Within DFT (r2SCAN), the (11-20) surface of Ag6 Al1 In1 [R-3, #148] (7.6 Å slab) is found to have an E_surf of 0.9 J/m². Within DFT (r2SCAN), Sb_C (site 1 of 3) in C3 Cu2 S3 [P-1, #2] (1 out of 12) is found to have a substitution energy E_sub of 3.0 eV. Ag2Au6Al [Immm] was studied in PET-OMAD-S (machine-learned potential), where its VRH shear modulus G equals 26.12 GPa, its isotropic Young's modulus in the Voigt–Reuss–Hill (VRH) scheme equals 73.85 GPa, its maximum phonon frequency at Γ (simulation cell) equals 191.3 cm^-1, its Hill-averaged Poisson ratio equals 0.413, its longitudinal acoustic velocity (polycrystalline average) equals 3.349 km/s and its transverse elastic wave velocity in the polycrystal equals 1.286 km/s. A (001) film of ZrWSi (about 8 Å thick (on the ordered crystal's own axes), with Ta for the outermost Zr) was studied in MS1, where its work function equals 4.7 eV.